Calculated properties

diamond cubic Si in Fd-3m, interstitial Zr, charge 0, spin 1, about C3v symmetry, nucleus: Zr with 10 Si at 2.48 to 2.83 Å, part of the defect and with the most spin; DD-PBE0 on HSE06 geometries (remark: not checked against measurements; the ground state is unsure; not fully relaxed); ⁹¹Zr nuclear quadrupole coupling constant (NQCC) 9.10 MHz
(101) surface of α-cristobalite SiO2 with a single-silanol density of 4.9 nm⁻², O atom (in a molecule with no bond to the surface; bonded to C; accepting 2 H bonds from O) of intact adsorbed hexafluoroacetylacetone (enol), 0.61 nm⁻² coverage; PBEsol ΔSCF on r2SCAN+rVV10 geometries (remark: not checked against measurements); core-level O 1s binding-energy shift (relative to O bonded to C in gaseous Hhfac) -0.04 eV
gaseous Ti(OiPr)2, name: diisopropoxotitanium; ωB97M-V//ωB97X-D3(BJ) (remark: the singlet is spin-contaminated, so the true gap is probably about twice this); electronic energy of the singlet state with respect to the triplet state 0.29 eV
InGaZnO4 in P2/m, Tc on Ga's site, with its cations ordered, in its lowest form at each charge; HSE06 (remark: the supercell may bias an open shell's anisotropy; not checked against measurements); slope of defect formation energy vs. (001) biaxial tensile strain, charge state +1, Fermi level at VBM 15 meV/%; formation energy strain slope, uniaxial tension ∥ [100], q = +1, E_F − E_VBM = 0 39 meV/%
the gas-phase dissociative ionization e⁻ + HfF3(OH) → HfF2(OH)⁺ + F + 2 e⁻; B2GP-PLYP-D3(BJ)//ωB97X-D3(BJ) (remark: not checked against measurements); reaction threshold energy from thermochemistry at 0 K 14.38 eV
amorphous Si3N4 with 4.3 NH2 and 4.3 NH per nm², reaction N-H* + Hf(NO3)4 → N-Hf(NO3)3* + HNO3 at a full inhibitor layer of acetylacetone (enol) (bound by Hacac + NH2* → C5H7O2* + NH3; 3.4 per nm²), 1.16 nm² cell, gas at 10 Pa; transition-state theory on ωB97M-V//r2SCAN+rVV10 (remark: not checked against measurements; from a constrained structure, not a true saddle; its edge-sharing tetrahedra may be unusually reactive; one patch of a glass that a learned potential made; the final products' energy is unknown; the slab has a lower form; with estimated vibrations); log10 of the site-normalized net reaction rate in s⁻¹ at 150 °C, with competing channels neglected -45.9; log10 of the site-normalized net reaction rate in s⁻¹ at 250 °C, with competing channels neglected -36.4; log10 of the site-normalized net reaction rate in s⁻¹ at 350 °C, with competing channels neglected -31.1
vacancy-compensated Y-doped Pca2₁ HfO2, Y on 6.25% of cation sites and vacancies on 1.56% of O sites, (001) film, -1% biaxial strain, one Hf30Y2O63 SQS; r²SCAN (remark: not checked against measurements); average low-frequency dielectric constant at constant strain 20.8; ε_zz^S (static, z along the film normal) 22.1; one third of the trace of the optical dielectric tensor 4.65; static relative permittivity ε_r along the long axis a at constant strain 18.4; strain-clamped static dielectric constant ε_bb 21.9; static dielectric tensor component ε_33 at fixed strain, with 3 along the polar axis c 22.1
first transition state in SiGe hydrolysis in liquid water, modeled as Si-Ge bond breaking in the SiH2(GeH3)-GeH3 cluster, 3 further explicit waters, in pure water, associative path; at this point: Si-O forms and 2 H transfers; B3LYP-D4/C-PCM; length of the Si–Ge bond to the leaving group 2.394 Å; imaginary frequency (absolute value) 399 cm⁻¹; Si···O distance for the bond being formed 1.860 Å; attack angle relative to the bond to the leaving group 92 degrees
gallium dangling bond back-bonded to three nitrogen atoms near the interface of SiO2 on polar Al0.25Ga0.75N faces, within Al0.25Ga0.75N at 0.6 Å from interface 1, formed by SiO2 and the metal-polar (0001) surface of Al0.25Ga0.75N; HISS (remark: one site in one model; the same calculation in HSE06 failed its lab check on Si and SiC); trap energy E_T − E_V for the +1/0 transition, with respect to the Al0.25Ga0.75N valence band 3.58 eV; trap energy E_T − E_V for the 0/-1 transition, with respect to the Al0.25Ga0.75N valence band 4.25 eV
4H-carborundum, copper on the silicon site (Cu_Si), 4H phase, Si h-site, charge q = 0, 3 unpaired spins, defect density 1e20 cm⁻³; PBEsol (partly with r2SCAN force constants) + T-matrix and Boltzmann transport (remark: the same calculation in r2SCAN missed its lab check; leaves out scattering by the defect's spin or reorientation; from a small supercell, whose images affect the defect strongly); ⟨τ_ph-def⁻¹⟩ at 2 THz 0.35 ns⁻¹; ⟨τ_ph-def⁻¹⟩ at 3 THz 2.8 ns⁻¹; ⟨τ_ph-def⁻¹⟩ at 4 THz 28 ns⁻¹; ⟨τ_ph-def⁻¹⟩ at 6 THz 130 ns⁻¹; ⟨τ_ph-def⁻¹⟩ at 8 THz 78 ns⁻¹; ⟨τ_ph-def⁻¹⟩ at 12 THz 100 ns⁻¹
lead zirconate titanate 50/50 (Pb2ZrTiO6) in R3m, bismuth on the lead site (Bi_Pb), lattice site of multiplicity 3 and Wyckoff letter a, bonded to 9 O, bond lengths averaging 2.77 Å; r2SCAN with HSE06 band edges + a polaron self-interaction correction (remark: spin-orbit coupling matters here, and is left out; a lower state may be missing; a charge may not be stable; the host's gap is unsure; the carriers probably lie mostly on the host's atoms; this method missed its lab check); donor level (+1/0) above E_v 3.31 eV; donor level (+1/0) below E_c 0.57 eV
antipolar Pbca phase of ZrO2 with Y and Ta substituted on 3.12% and 3.12% of the cation sites, respectively, fully relaxed Zr30YTaO64 supercell, one special quasi-random structure; r2SCAN+rVV10; unit-cell volume per cation site 33.70 Å3
SiMe2(NMe2)2 adsorbed on bare Ti(0001), not dissociated, surface concentration 0.84E14 cm-2; r2SCAN+rVV10 (remark: the slab's magnetism is unchecked; the slab's magnetism is probably much exaggerated; at best metastable, as a reacted form is lower in r2SCAN+rVV10; some Bader basins are ill defined); adsorbate net charge from Bader analysis -0.28 e
vacancy-compensated Ho-doped Pca2₁ Hf0.5Zr0.5O2, Ho on 6.25% of cation sites and vacancies on 1.56% of O sites, at zero stress, single quasirandom Hf15Zr15Ho2O63 supercell without domain walls, tensor axes: 1 long axis, 3 along P (P = 0 in fluorite); HSE06 (remark: not checked against measurements); piezoelectric strain constant d33 -1.5 pm/V; piezoelectric strain constant d31 -3.3 pm/V; piezoelectric strain constant d32 -2.1 pm/V; piezoelectric strain constant d15 -3.4 pm/V; piezoelectric strain constant d24 6.4 pm/V; effective piezoelectric coefficient d33,f of a clamped film along c -3.08 pm/V
Sb_W defect 3.1 Å beneath the Si-terminated surface of tetragonal WSi2(112); BEEF-vdW on rescaled rev-vdW-DF2 geometries (remark: the same calculation in rev-vdW-DF2 missed its lab check on pure metals; metastable, as a structure with a displaced host atom lies over 1 eV lower); substitution energy of Sb for W (Sb referenced to gas-phase SbH3 minus 3/2 H2, W to solid W) 2.92 eV; segregation energy E_seg with respect to the same type of site at a depth of 5.1 Å (negative if this site is favoured) -1.00 eV
amorphous In-Ga-Zn oxide (In:Ga:Zn = 5:1:6), O atom (bonded to 2 In and 1 Zn; 3.13 Å from the defect) at interstitial H (charge -1; as H on metal; nearest metals Zn at 1.6 Å, Zn at 1.7 Å, In at 2.7 Å, In at 3.4 Å and Ga at 3.6 Å); LAK on r2SCAN geometries (remark: such values missed their lab check; a learned potential made the glass; usually not the lowest form at this charge; includes a lasting rearrangement of the glass); NQCC C_Q for ¹⁷O 3.69 MHz
the gas-phase dissociative ionization e⁻ + S(OH)(OEt) → S(OH)⁺ + OEt + 2 e⁻; B2GP-PLYP-D3(BJ)//ωB97X-D3(BJ) (remark: not checked against measurements; a structure keeps a stray imaginary mode); reaction threshold energy from thermochemistry at 0 K 12.04 eV
nickel monoaluminide (NiAl) in Pm-3m, interstitial aluminum (Al_i); r²SCAN (remark: not checked against measurements; its lowest form is Al on Ni's site plus Ni interstitial; a lower path may exist); ΔV_m -0.2 Å3; Vineyard attempt frequency 6.4 THz; imaginary mode frequency at the transition state (absolute value) 1.3 THz
CH adsorbed on Si-terminated hexagonal MoSi2(10-11); rev-vdW-DF2 (remark: this method missed its lab check); formation energy ΔE_f with respect to gaseous CH4 and H2 0.97 eV
wet chemical oxidation of the Si-Si bond of Si(SiH3)3-SiH3 (Si cluster model) with aqueous H2O2, 1 M etchant, +3 explicit H2O, multi-step oxidation; r2SCAN-D4/SMD//B3LYP-D4 (remark: this method missed its lab check; the change with temperature is unreliable); log10 of the per-bond transition state theory rate in s⁻¹ at 80 °C in 1 M etchant -1.7
CH2NH adsorbed on Si/Ti-terminated C54-TiSi2(131) (axes a < b < c); detailed balance with unit sticking on optB88-vdW//rev-vdW-DF2 (remark: the same calculation in rev-vdW-DF2 missed its lab check on binding energies); desorption rate constant at 200 °C, log10(k/s⁻¹) -4.9; desorption rate constant at 300 °C, log10(k/s⁻¹) -0.9; desorption rate constant at 400 °C, log10(k/s⁻¹) 1.9
O elimination from cyclo[CH(O)CHCHCHCHCH]* to give C6H6* and O* on the (110) facet of Mo; RPBE//rev-vdW-DF2 (remark: not checked against measurements); reaction energy E_rxn, non-interacting separate adsorbates -1.94 eV
Cu3Sn in P63/mmc, r2SCAN-optimized geometry; HSE06 + Boltzmann transport with a constant mean free path (remark: the same calculation in r2SCAN missed its lab check); Hall carrier density at 295 K from the absolute value of the average Hall coefficient 3.79 ×10²² cm⁻³; Hall mobility at 295 K divided by the mean free path in nm 1.65 cm2/V·s
the aqueous reaction H2O + Ti(OH)3(NHTi(OH)3) → Ti(OH)3(NH2) + Ti(OH)4, undissociated molecules at 1 mol/L in pure water, no explicit solvent; r2SCAN-D4/SMD//B3LYP-D4 (remark: checked against only a few measurements); reaction free energy at 25 °C -77.0 kJ mol⁻¹
Rh_4 on hydroxylated α-Al2O3(0001) (15.3 bridging OH nm⁻²), lowest-energy non-flat-lying structure; r2SCAN+rVV10; minimum Rh-Rh interatomic distance in the cluster 2.42 Å; closest contact with a surface H atom 2.25 Å; Σq_Bader over the cluster atoms 0.01 e; total Hirshfeld spin moment of the cluster 6.0 μ_B; cluster–support adhesion energy, E_adh (gas-phase cluster fixed in the adsorbed geometry as reference, positive for binding) 2.32 eV
gaseous HfF4(AsH3); PBE0-D3(BJ); electric dipole moment 3.83 D; E(HOMO) -9.06 eV; calculated HOMO–LUMO gap 8.20 eV; E_ZPE 83.7 kJ mol⁻¹; standard molar entropy S°_m(298 K) 427 J/(mol K); harmonic vibrational frequency of the most intense IR band 636 cm⁻¹
monoclinic (P21/c) ZrO2 with Mn on 6.25% of the cation sites and compensating vacancies on 3.12% of the O sites, stress-free, one quasi-random Zr30Mn2O62 cell; r2SCAN+rVV10 (remark: not checked against measurements); one third of the trace of the optical dielectric tensor 4.84
Al in Fm-3m, in tension along [110], other stresses relaxed; r²SCAN; length of the most stretched Al–Al bond at 12.5% tensile strain 3.173 Å; length of the most stretched Al–Al bond at 15% tensile strain 3.243 Å; length of the most stretched Al–Al bond at 17.5% tensile strain 3.314 Å
wurtzite AlN with Ca on 8.33% of the cation sites and Zr on 8.33% of the cation sites, (0001) film at +2% biaxial strain, one quasi-random Al40Ca4Zr4N48 cell; LDA (remark: not checked against measurements); low-frequency dielectric constant for E ⊥ c, clamped cell 9.69; static relative permittivity ε_r along c at constant strain 12.69
otherwise H-covered Si(001)-2×1, reaction Si2H6(g) → SiH3* + SiH3* (dissociative adsorption; SiH3 goes to the As atom and SiH3 to the Si atom) at the two atoms of one dimer (bare Si and bare As), 2.36 nm² cell; r2SCAN+rVV10 (remark: not checked against measurements); E_ads before reaction (negative = bound) -0.35 eV; reaction energy relative to the separated reactants -0.58 eV
Ba3Ge5 in Cmcm, geometry optimized at the r²SCAN level, axis convention b < a < c; LAK + Boltzmann transport with a constant relaxation time (remark: the same calculation in r2SCAN missed its lab check on Hall coefficients for a constant mean free path; a component's sign depends on the scattering that is assumed); ordinary Hall effect (OHE) coefficient in a weak a-axis magnetic field at 295 K (negative for electrons) 9.77 ×10⁻¹⁰ m³/C; ordinary low-field Hall coefficient R_H for B ∥ b at 295 K (negative for electrons) 7.42 ×10⁻¹⁰ m³/C; ordinary Hall resistivity per unit field ρ_H/B at 295 K for weak B along c (negative for electron-like conduction) 0.655 ×10⁻¹⁰ m³/C; ordinary ⟨R_H⟩ (295 K, B → 0, orientation average) 5.95 ×10⁻¹⁰ m³/C
GaAs in F-43m, in tension along [221], other stresses relaxed; HSE06 on r2SCAN geometries (remark: on a coarse k-mesh that may miss the band edges); energy gap E_g at the strain of maximum r2SCAN stress 0.51 eV